DFT results

We ran DFT (LDA) on the Ti-Nb-Li compound TiNb3Li4 (Im-3m) (biaxial ε∥ = -3%, (111) plane) and found that its density of states within about 0.2 eV of the Fermi level is 0.521 states/eV per atom, its energy relative to the unstrained cell is 15.33 meV/atom and its mean in-plane stress, positive in tension is -5.440 GPa.
We ran HSE06@PBE on Li6S2HI (C2) (+3% biaxial strain in the (001) plane) and found that its calculated band gap is 4.09 eV.
When cubic SrTiO3 (Pm-3m) is calculated with DFT (PBEsol), the Poisson's ratio (Hill average) is 0.238, the longitudinal speed of sound in a polycrystal is 8.141 km/s, the transverse speed of sound in a polycrystal is 4.773 km/s and the elastic Debye temperature is 691.5 K. As measured, it has a Poisson's ratio of 0.23, a longitudinal speed of sound of 8.03 km/s (perovskite structure, polycrystal), a transverse speed of sound of 4.78 km/s (perovskite structure, polycrystal) and a Debye temperature of 689.6 K (perovskite, cubic, 298 K, from elastic constants, Hill average of single-crystal constants, ultrasonic pulse).
When Si4C (Cm) (+1% biaxial strain in the (0001) plane) is calculated with Tersoff (force field), the volume is 16.0 Å³ per atom.
We ran DFT (PBEsol) on Fe3Sb (Pm-3m) and found that its lowest optical phonon at the zone centre (negative if imaginary) is 108.4 cm⁻¹.
When FePtNi2 (Pmma) is calculated with DFT (PBEsol), the longitudinal speed of sound in a polycrystal is 5.353 km/s, the transverse speed of sound in a polycrystal is 2.817 km/s and the elastic Debye temperature is 409.9 K.
We ran B3LYP on AsBiF12Li2 (P-1) (+1.6% (001) biaxial strain, out-of-plane dimension fixed) and found that its calculated band gap is 4.96 eV.
When a 2D form of zirconium sulfide (ZrS2) is calculated with DFT (r2SCAN), the ionization energy is 6.80 eV.
When CuLaOS (P4/nmm) is calculated with hybrid DFT (HSE06), the calculated smallest direct gap is 2.773 eV. When it is measured, the optical gap is 3.1 eV (reflectivity).
When KF (Fm-3m) (-1% uniaxial strain along [001]) is calculated with r²SCAN+D3(BJ)-ATM (remark: doubtful), the hole mass (harmonic mean over directions) is 2.820 m_e.
We ran DFT (r2SCAN) on scandium indium gallium oxide (Sc2InGaO6) (R3) (-1.5% [1-100] uniaxial strain) and found that its energy relative to the unstrained cell is 1.794 meV/atom and its uniaxial stress, positive in tension is -3.355 GPa.
We ran r²SCAN+rVV10+SOC on Ti6BC3 (Amm2) and found that its formation energy is -0.63 eV per atom.